Computed values

r²SCAN+rVV10 run on bare NiAl(110), surface Al atom (bonded to 6 Ni and 4 Al, and to O of the adsorbate; 0.1 Å above the adsorbate-free surface's top heavy atom; one of 2 alike) beside intact adsorbed SO2, coverage 1.08 per nm² finished: smallest bonded Al–Ni distance = 2.45 angstrom, longest Al–Ni bond length = 2.69 angstrom, shortest Al–Al bond = 2.91 angstrom, largest bond length d(Al–Al) = 2.97 angstrom, length of the Al-O bond to the adsorbed species = 1.83 angstrom
r²SCAN run on gallium nitride (GaN) (P63mc), hexagonal wurtzite, shear plane (0001), shear direction [1-100], cell otherwise free to deform finished: initial shear modulus = 97 GPa